First-principles data

We ran DFT (PBEsol) on substitutional nitrogen on the sulfur site next to substitutional niobium on the molybdenum site in 2H-molybdenum disulfide (P63/mmc, #194) (2H polytype, at the measured lattice, charge -1, Cs symmetry, local vibrational mode: the 3rd highest of 4) and found that its harmonic wavenumber is 538 cm-1.
When a vacancy of C next to interstitial H in 3C-SiC (F-43m) (3C polytype, charge 0, C2v symmetry, local vibrational mode: the highest of 2, an asymmetric Si-H-Si stretch) is calculated with DFT (r2SCAN) (remark: rough, as the stretch pulls hard on its neighbours), the harmonic wavenumber is 1311 cm-1.
When the band of the skeletal bend at CH bonded to two C and Ru (2 modes per cell) at the reacting site after the step O-H* + RuCpEt(CO)2 → O-Ru(C5H5)(CO)2* + C2H6 on low-cristobalite SiO2(101) (single-silanol coverage: 4.9 nm⁻²) (lateral cell size 1.6 nm²) is calculated with r²SCAN+rVV10 (remark: such values missed their lab check in r2SCAN+rVV10; the product may have lower forms), the harmonic wavenumber (intensity-weighted mean) is 616 cm-1 and the harmonic wavenumber with D in place of H is 575 cm-1.
We ran PBEsol at r²SCAN's lattice on substitutional aluminum on the yttrium site next to a vacant oxygen site in cubic yttrium oxide (charge +2, C1 symmetry, local vibrational mode: the highest of 3) (remark: its lab check passed, but had no case like this; the structure may be metastable in r2SCAN) and found that its harmonic wavenumber is 635 cm-1.
When N on As's site next to S on As's site in zinc-blende GaAs (F-43m) (charge +1, Cs symmetry, local vibrational mode: the 2nd highest of 3) is calculated with HSE06 at r²SCAN's lattice (remark: the cell may be too small), the harmonic wavenumber (64-site cell, one k-point) is 463 cm-1.
When the band of the bend of CH bonded to two C and Ru (mixed with the bend of OH bonded to two Ir; the 7th highest in wavenumber of 7 such; one mode per cell) at the reacting site after the step RuCp2 → C10H9Ru* + H* (RuCp2 dissociates at a C-H bond of a ring) on Ir(111) surface with a (2×2) overlayer of O in fcc hollows at 0.25 ML coverage (lateral cell size 1.0 nm²) is calculated with r²SCAN+rVV10 (remark: such values missed their lab check in r2SCAN+rVV10; the product may have lower forms), the harmonic wavenumber is 813 cm-1 and the harmonic wavenumber with D in place of H is 605 cm-1.
When the band of the antisymmetric C-H stretch of CH2 bonded to C and three Ru (one mode per cell) at the reacting site after the step ZnEt* → Zn* + Et* (earlier: ZnEt2 dissociates at its bond to Et) on clean Ru(0001) (lateral cell size 1.0 nm²) is calculated with r²SCAN+rVV10 (remark: such values missed their lab check in r2SCAN+rVV10; the product may have lower forms), the harmonic wavenumber is 2402 cm-1 and the harmonic wavenumber with D in place of H is 1772 cm-1.
When Mg on Ti's site next to interstitial H in tetragonal SrTiO3 (I4/mcm) (charge -1, Cs symmetry, local vibrational mode: the 3rd highest of 3, a bend or wag of H across its bond to O) is calculated with PBEsol at r²SCAN's lattice (remark: the perfect host has unstable modes in r2SCAN), the harmonic wavenumber is 997 cm-1.
We ran rev-vdW-DF2 on the band of the rock of CH3 bonded to Al and Mo (the higher in wavenumber of 2 such; one mode per cell) at the reacting site after the step AlMe3 → AlMe2* + Me* on clean Mo(110) (lateral cell size 1.1 nm²) (remark: such values missed their lab check in r2SCAN+rVV10; the product may have lower forms) and found that its harmonic wavenumber is 629 cm-1.
When the band of the skeletal bend at C bonded to two C, Co and N (the 3rd highest in wavenumber of 3 such; one mode per cell) at the reacting site after the step aniline → NHPh* + H* (aniline dissociates at a bond to H) on clean Co(0001) (lateral cell size 0.8 nm²) is calculated with r²SCAN+rVV10 (remark: such values missed their lab check in r2SCAN+rVV10; the product may have lower forms), the harmonic wavenumber is 469 cm-1 and the harmonic wavenumber with D in place of H is 420 cm-1.
When substitutional nitrogen on the oxygen site next to substitutional titanium on the magnesium site in MgO (magnesium oxide) (Fm-3m, #225) (charge +1, C4v symmetry, local vibrational mode: the only one, mainly a stretch of Ti-N) is calculated with HSE06 at r²SCAN's lattice (remark: its lab check passed, but had no case like this), the harmonic wavenumber is 848 cm-1.
When Mg on Zr's site next to N on O's site in monoclinic ZrO2 (P21/c) (charge +3, at a 3-fold site of O, C1 symmetry, local vibrational mode: the highest of 3) is calculated with HSE06 at r²SCAN's lattice (remark: its lab check passed, but had no case like this), the harmonic wavenumber is 1402 cm-1.
We ran rev-vdW-DF2 on the band of the C-O stretch of CO bonded to Mo (the 3rd highest in wavenumber of 3 such; one mode per cell) at the reacting site after the step Mo(CO)6 → Mo(CO)5* + CO* on clean W(110) (lateral cell size 1.1 nm²) (remark: such values missed their lab check in r2SCAN+rVV10; the product may have lower forms) and found that its harmonic wavenumber is 1959 cm-1.
When the band of the O-H stretch of OH bonded to two Zn (one mode per cell) at the reacting site before the step O-H* + WF6 → O-WF5* + HF on a-InGaZnO4 terminated by OH at an areal density of 6.9 nm⁻² (lateral cell size 1.2 nm²) is calculated with r²SCAN+rVV10 (remark: such values missed their lab check in r2SCAN+rVV10; one small patch, and a learned potential made the glass), the harmonic wavenumber is 3762 cm-1, the anharmonic wavenumber (Morse estimate) is 3573 cm-1 and the harmonic wavenumber with D in place of H is 2739 cm-1.
When the band of the wag of CH2 bonded to two C (one mode per cell) at the reacting site after the step O-H* + Si(nPr)Cl3 → O-Si(nPr)Cl2* + HCl on hydroxylated (-111)-oriented monoclinic HfO2 surface with 2.3 × 10¹⁴ terminal and 2.3 × 10¹⁴ bridging OH per cm² (lateral cell size 1.3 nm²) is calculated with r²SCAN+rVV10 (remark: such values missed their lab check in r2SCAN+rVV10; the product may have lower forms), the harmonic wavenumber is 1349 cm-1.
We ran HSE06 at r²SCAN's lattice on the nitrogen self-interstitial next to the nitrogen self-interstitial in hexagonal gallium nitride (charge +1, C1 symmetry, local vibrational mode: the highest of 7, shared by the defect's N and N) and found that its harmonic wavenumber is 1317 cm-1.
We ran HSE06 at r²SCAN's lattice on a vacant phosphorus site next to an interstitial hydrogen atom in 3C-gallium phosphide (charge -1, Cs symmetry, local vibrational mode: the 2nd highest of 3, a bend or wag of H across its bond to Ga) and found that its harmonic wavenumber (64-site cell, one k-point) is 586 cm-1.
We ran HSE06 at r²SCAN's lattice on interstitial O next to interstitial O in α-Al2O3 (R-3c) (charge +2, C1 symmetry, local vibrational mode: the highest of 2, mainly a stretch of O-O) (remark: its lab check passed, but had no case like this) and found that its harmonic wavenumber is 1311 cm-1.
When substitutional zinc on the copper site next to an interstitial hydrogen atom in cuprite (cuprous oxide) (charge 0, C1 but nearly Cs symmetry, local vibrational mode: the 2nd highest of 3) is calculated with RPBE at r²SCAN's lattice (remark: the structure may be metastable in r2SCAN), the harmonic wavenumber is 757 cm-1.
We ran DFT (PBEsol) on the band of the symmetric B-Cl stretch of Cl bonded to B (mixed with the motion of the slab's own bonds; Si-B stretch of B bonded to two Cl and Si; the lower in wavenumber of 2 such; one mode per cell) at the reacting site after the step BCl3(g) → BCl2* + Cl* (at two bonded surface atoms (bare Si and bare Si)) on otherwise H-covered Si(110) (1.3 nm² cell) (remark: the product may have lower forms; less sure, as it couples to atoms that were held) and found that its harmonic wavenumber is 426 cm-1.
We ran RPBE on substitutional molybdenum on the tungsten site next to an interstitial hydrogen atom in 2H-tungsten disulfide (P63/mmc, #194) (2H polytype, at the measured lattice, charge 0, Cs symmetry, local vibrational mode: the 2nd highest of 4, a bend or wag of H across its bond to S) and found that its harmonic wavenumber is 629 cm-1.
We ran r²SCAN+rVV10 on the band of the bend of NH bonded to two Si (the higher in wavenumber of 2 such; one mode per cell) at the reacting site before the step O-H* + Hf(NMe2)4 → O-Hf(NMe2)3* + HNMe2 on (0001)-oriented β-Si3N4 with 6.0 OH and 6.0 NH surface species per nm² (lateral cell size 1.5 nm²) (remark: such values missed their lab check in r2SCAN+rVV10) and found that its harmonic wavenumber is 1194 cm-1 and its harmonic wavenumber with D in place of H is 1001 cm-1.
We ran r²SCAN+rVV10 on a gain peak (mostly the antisymmetric N-C stretch of CH3 bonded to N; the lower in wavenumber of 2 such) in the infrared difference spectrum (after less before, reacting groups only, field normal to the surface, 20 cm-1 line width) of the step Hf(NMe2)4 → Hf(NMe2)3* + NMe2* on clean Ge(100)-p(2×2) with buckled dimers (lateral cell size 1.3 nm²) (remark: the product may have lower forms) and found that its harmonic wavenumber is 1043 cm-1.
We ran RPBE at r²SCAN's lattice on substitutional phosphorus on the tellurium site next to a vacant tellurium site in sphalerite zinc telluride (charge +1, Cs symmetry, local vibrational mode: the highest of 4, mainly a stretch of Zn-P) and found that its harmonic wavenumber (64-site cell, one k-point) is 378 cm-1.
When the band of the twist of CH2 bonded to C and N (3 modes per cell) at the reacting site after the step Si-H* + Hf(NEtMe)4 → Si-Hf(NEtMe)3* + HNEtMe on H:Si0.5Ge0.5(100)-2×1 with both atoms of every dimer singly H-terminated (lateral cell size 1.2 nm²) is calculated with rev-vdW-DF2 (remark: one random arrangement of the alloy; the product may have lower forms), the harmonic wavenumber (intensity-weighted mean) is 1290 cm-1.
We ran hybrid DFT (HSE06) on substitutional nitrogen on the selenium site in 2H-tungsten diselenide (P63/mmc, #194) (2H polytype, at the measured lattice, charge 0, C3v symmetry, local vibrational mode: the highest of 3) and found that its harmonic wavenumber is 600 cm-1.
We ran RPBE at r²SCAN's lattice on interstitial H next to interstitial H in zinc-blende GaSb (F-43m) (charge 0, C1 but nearly Cs symmetry, local vibrational mode: the highest of 4, mainly a stretch of H-H) and found that its harmonic wavenumber (64-site cell, one k-point) is 3993 cm-1.
When substitutional titanium on the hafnium site next to an interstitial hydrogen atom in ordered Hf0.5Zr0.5O2 (Pc, #7) (polar orthorhombic phase, Hf and Zr in alternate (001) planes, charge 0, C1 symmetry, local vibrational mode: the 2nd highest of 3, a bend or wag of H across its bond to O) is calculated with RPBE at r²SCAN's lattice, the harmonic wavenumber is 860 cm-1.
When a vacant nitrogen site next to an interstitial hydrogen atom in wurtzite aluminum nitride (P63mc, #186) (charge -2, Cs symmetry, local vibrational mode: the 2nd highest of 3) is calculated with PBEsol at r²SCAN's lattice, the harmonic wavenumber is 1401 cm-1.
We ran HSE06 at r²SCAN's lattice on substitutional boron on the silicon site next to substitutional yttrium on the hafnium site in zircon-type hafnium silicate (charge 0, Cs symmetry, local vibrational mode: the 3rd highest of 3, in a phonon gap) (remark: its lab check passed, but had no case like this) and found that its harmonic wavenumber is 841 cm-1.
When substitutional nitrogen on the phosphorus site next to substitutional oxygen on the phosphorus site in zinc-blende indium phosphide (charge -1, C1 but nearly Cs symmetry, local vibrational mode: the highest of 5, mainly a stretch of In-N) is calculated with DFT (r2SCAN), the harmonic wavenumber is 482 cm-1, the harmonic wavenumber (64-site cell, one k-point) is 482 cm-1 and the harmonic wavenumber (¹⁵N in place of ¹⁴N at the defect's N) is 467 cm-1.